Computed values

With DFT (r2SCAN), we obtain for V$_{5}$W$_{4}$Mo [P4/mmm, tetragonal] an ω$_{p}$ of 7.11 eV, a √⟨v_F²⟩ of 5.77 ×10⁵ m/s, a bulk resistivity × electron mean free path of 6.56 ×10⁻¹⁶ Ω m², a lowest plasma frequency ω$_{p}$ of 6.36 eV, a ħω_p (max) of 7.46 eV and a ρλ product along the best axis of 5.92 ×10⁻¹⁶ Ω m².